First-principles data

[PBEsol] AlInIr6V4 (I4/mmm) (remark: doubtful: the cell and its end members may not have kept one structure): energy of mixing from V2Ir3Al and V2Ir3In in the P4/mmm structure = 30.10 meV/atom